Calculations on the metathesis reaction NbH2F3 + SiH4 → NbH3F2 + SiH3F in the gas phase with transition-state theory with Eckart tunneling on CCSD(T)//ωB97X-D3(BJ) (remark: not checked against measurements; its basis overbinds saddles with such heavy atoms, so the barrier is probably too low) yield a log10(k_∞/cm³ molecule⁻¹ s⁻¹) at 100 °C of -18.4, a log10(k_∞/cm³ molecule⁻¹ s⁻¹) at 200 °C of -17.3, a log10(k_∞/cm³ molecule⁻¹ s⁻¹) at 300 °C of -16.6 and a log10(k_∞/cm³ molecule⁻¹ s⁻¹) at 400 °C of -16.0. Calculations on the gas-phase proton-transfer reaction Si(OCH3)4 + N2H4 → Si(NHNH2)(OCH3)3 + CH3OH with transition-state theory with Eckart tunneling on ωB97M-V//ωB97X-D3(BJ) (remark: this method missed its lab check on rates) yield a log10(k_∞/cm³ molecule⁻¹ s⁻¹) at 100 °C of -30.3, a log10(k_∞/cm³ molecule⁻¹ s⁻¹) at 200 °C of -27.0, a log10(k_∞/cm³ molecule⁻¹ s⁻¹) at 300 °C of -24.9 and a log10(k_∞/cm³ molecule⁻¹ s⁻¹) at 400 °C of -23.3. With transition-state theory with Eckart tunneling on PW6B95-D3(BJ)//ωB97X-D3(BJ), we obtain for the gas-phase ligand exchange MoH2(EtCp)2 + SiH2Cl2 → MoH(EtCp)2Cl + SiH3Cl (remark: not checked against measurements) a log10(k_∞/cm³ molecule⁻¹ s⁻¹) at 100 °C of -30.7, a log10(k_∞/cm³ molecule⁻¹ s⁻¹) at 200 °C of -27.6, a log10(k_∞/cm³ molecule⁻¹ s⁻¹) at 300 °C of -25.5 and a log10(k_∞/cm³ molecule⁻¹ s⁻¹) at 400 °C of -24.0. With transition-state theory with Eckart tunneling on ωB97M-V//ωB97X-D3(BJ), we obtain for the gas-phase proton-transfer reaction TaBr2F3 + HF → TaBrF4 + HBr (remark: this method missed its lab check on rates; overstated, as the saddle lies below the reactants) a log10(k_∞/cm³ molecule⁻¹ s⁻¹) at 100 °C of -11.9, a log10(k_∞/cm³ molecule⁻¹ s⁻¹) at 200 °C of -12.2, a log10(k_∞/cm³ molecule⁻¹ s⁻¹) at 300 °C of -12.3 and a log10(k_∞/cm³ molecule⁻¹ s⁻¹) at 400 °C of -12.4. With transition-state theory with Eckart tunneling on PW6B95-D3(BJ)//ωB97X-D3(BJ), we obtain for the abstraction Ta(CH3O)5(g) + NH2(g) → Ta(CH3O)4(HCHO)(g) + NH3(g) (remark: not checked against measurements; overstated, as the saddle lies below the reactants) a log10(k_∞/cm³ molecule⁻¹ s⁻¹) at 100 °C of -10.0, a log10(k_∞/cm³ molecule⁻¹ s⁻¹) at 200 °C of -10.8, a log10(k_∞/cm³ molecule⁻¹ s⁻¹) at 300 °C of -11.3 and a log10(k_∞/cm³ molecule⁻¹ s⁻¹) at 400 °C of -11.7. With transition-state theory with Eckart tunneling on PW6B95-D3(BJ)//ωB97X-D3(BJ), we obtain for the gas-phase proton-transfer reaction Al(C2H5)(CH3O)2 + CH3OH → Al(CH3O)3 + C2H6 (remark: the same calculation in ωB97M-V missed its lab check on rates; overstated, as the saddle lies below the reactants) a log10(k_∞/cm³ molecule⁻¹ s⁻¹) at 100 °C of -13.4, a log10(k_∞/cm³ molecule⁻¹ s⁻¹) at 200 °C of -13.7, a log10(k_∞/cm³ molecule⁻¹ s⁻¹) at 300 °C of -13.8 and a log10(k_∞/cm³ molecule⁻¹ s⁻¹) at 400 °C of -13.9. Calculations on the gas-phase protolysis SiCl(CH3)3 + PH3 → CH3Si(CH3)2PH2 + HCl with transition-state theory with Eckart tunneling on r²SCAN-D4//ωB97X-D3(BJ) (remark: the same calculation in ωB97M-V missed its lab check on rates) yield a log10(k_∞/cm³ molecule⁻¹ s⁻¹) at 100 °C of -32.7, a log10(k_∞/cm³ molecule⁻¹ s⁻¹) at 200 °C of -28.6, a log10(k_∞/cm³ molecule⁻¹ s⁻¹) at 300 °C of -26.0 and a log10(k_∞/cm³ molecule⁻¹ s⁻¹) at 400 °C of -24.1. With transition-state theory with Eckart tunneling on PBE0-D3(BJ)//ωB97X-D3(BJ), we obtain for the gas-phase ligand exchange Ni(dmap)2 + Si2H6 → NiH(dmap) + CH3N(CH3)CH2CH(CH3)OSiH2SiH3 (dmap: 1-dimethylamino-2-propoxide) (remark: not checked against measurements; needs a change of spin, so may be far slower; a path in another spin may be far faster) a base-10 logarithm of the bimolecular rate constant in cm³ molecule⁻¹ s⁻¹ for the triplet path at 100 °C in the high-pressure limit of -16.9, a base-10 logarithm of the bimolecular rate constant in cm³ molecule⁻¹ s⁻¹ for the triplet path at 200 °C in the high-pressure limit of -15.1, a base-10 logarithm of the bimolecular rate constant in cm³ molecule⁻¹ s⁻¹ for the triplet path at 300 °C in the high-pressure limit of -14.9 and a base-10 logarithm of the bimolecular rate constant in cm³ molecule⁻¹ s⁻¹ for the triplet path at 400 °C in the high-pressure limit of -14.8. With transition-state theory with Eckart tunneling on ωB97M-V//ωB97X-D3(BJ), we obtain for the gas-phase proton-transfer reaction ZrCl2I2 + HI → ZrClI3 + HCl (remark: this method missed its lab check on rates) a log10(k_∞/cm³ molecule⁻¹ s⁻¹) at 100 °C of -19.9, a log10(k_∞/cm³ molecule⁻¹ s⁻¹) at 200 °C of -18.5, a log10(k_∞/cm³ molecule⁻¹ s⁻¹) at 300 °C of -17.6 and a log10(k_∞/cm³ molecule⁻¹ s⁻¹) at 400 °C of -16.9. Calculations on the metathesis reaction Nb(CH3)3Cl2 + Zn(C2H5)2 → Nb(C2H5)(CH3)2Cl2 + Zn(C2H5)(CH3) in the gas phase with transition-state theory with Eckart tunneling on ωB97M-V//ωB97X-D3(BJ) (remark: not checked against measurements; a lower saddle may exist) yield a log10(k_∞/cm³ molecule⁻¹ s⁻¹) at 100 °C of -19.9, a log10(k_∞/cm³ molecule⁻¹ s⁻¹) at 200 °C of -19.2, a log10(k_∞/cm³ molecule⁻¹ s⁻¹) at 300 °C of -18.6 and a log10(k_∞/cm³ molecule⁻¹ s⁻¹) at 400 °C of -18.2. Calculations on the gas-phase proton-transfer reaction TiCl3F + HF → TiCl2F2 + HCl with transition-state theory with Eckart tunneling on CCSD(T)//ωB97X-D3(BJ) (remark: the same calculation in ωB97M-V missed its lab check on rates; its basis overbinds saddles with such heavy atoms, so the barrier is probably too low) yield a log10(k_∞/cm³ molecule⁻¹ s⁻¹) at 100 °C of -18.3, a log10(k_∞/cm³ molecule⁻¹ s⁻¹) at 200 °C of -17.2, a log10(k_∞/cm³ molecule⁻¹ s⁻¹) at 300 °C of -16.5 and a log10(k_∞/cm³ molecule⁻¹ s⁻¹) at 400 °C of -15.9. With transition-state theory with Eckart tunneling on r²SCAN-D4//ωB97X-D3(BJ), we obtain for the gas-phase abstraction Rh(EtCp)(CO)2 + NH2 → Rh(cyclo[C(CH2CH2)CHCHCHCH])(CO)2 + NH3 (remark: not checked against measurements) a log10(k_∞/cm³ molecule⁻¹ s⁻¹) at 100 °C of -14.9, a log10(k_∞/cm³ molecule⁻¹ s⁻¹) at 200 °C of -14.7, a log10(k_∞/cm³ molecule⁻¹ s⁻¹) at 300 °C of -14.5 and a log10(k_∞/cm³ molecule⁻¹ s⁻¹) at 400 °C of -14.3. With transition-state theory with Eckart tunneling on PBE0-D3(BJ)//ωB97X-D3(BJ), we obtain for the gas-phase ligand exchange Co(tmeda)Cl2 + SiH(CH3)3 → CoH(tmeda)Cl + SiCl(CH3)3 (tmeda: tetramethylethylenediamine) (remark: not checked against measurements) a log10(k_∞/cm³ molecule⁻¹ s⁻¹) at 100 °C of -29.3, a log10(k_∞/cm³ molecule⁻¹ s⁻¹) at 200 °C of -26.5, a log10(k_∞/cm³ molecule⁻¹ s⁻¹) at 300 °C of -24.6 and a log10(k_∞/cm³ molecule⁻¹ s⁻¹) at 400 °C of -23.3. With transition-state theory with Eckart tunneling on PW6B95-D3(BJ)//ωB97X-D3(BJ), we obtain for the gas-phase proton-transfer reaction InH2(CH3) + H2 → InH3 + CH4 (remark: the same calculation in ωB97M-V missed its lab check on rates) a log10(k_∞/cm³ molecule⁻¹ s⁻¹) at 100 °C of -31.5, a log10(k_∞/cm³ molecule⁻¹ s⁻¹) at 200 °C of -27.7, a log10(k_∞/cm³ molecule⁻¹ s⁻¹) at 300 °C of -25.0 and a log10(k_∞/cm³ molecule⁻¹ s⁻¹) at 400 °C of -23.1. With transition-state theory with Eckart tunneling on PW6B95-D3(BJ)//ωB97X-D3(BJ), we obtain for the gas-phase abstraction Rh(EtCp)(cod) + CH3 → Rh(cyclo[CH2CH2CHCHCH2CHCHCH])(EtCp) + CH4 (cod: 1,5-cyclooctadiene) (remark: not checked against measurements) a log10(k_∞/cm³ molecule⁻¹ s⁻¹) at 100 °C of -16.0, a log10(k_∞/cm³ molecule⁻¹ s⁻¹) at 200 °C of -15.5, a log10(k_∞/cm³ molecule⁻¹ s⁻¹) at 300 °C of -15.1 and a log10(k_∞/cm³ molecule⁻¹ s⁻¹) at 400 °C of -14.8. Calculations on the gas-phase ligand exchange Ta(CH3O)5 + AlCl3 → Ta(CH3O)4Cl + Al(CH3O)Cl2 with transition-state theory with Eckart tunneling on PBE0-D3(BJ)//ωB97X-D3(BJ) (remark: not checked against measurements; in ωB97M-V at 300 °C it's limited by collisions, so only an upper bound; overstated, as the saddle lies below the reactants; the pair may be trapped as a complex) yield a log10(k_∞/cm³ molecule⁻¹ s⁻¹) at 100 °C of -9.6, a log10(k_∞/cm³ molecule⁻¹ s⁻¹) at 200 °C of -9.6, a log10(k_∞/cm³ molecule⁻¹ s⁻¹) at 300 °C of -9.6 and a log10(k_∞/cm³ molecule⁻¹ s⁻¹) at 400 °C of -9.5.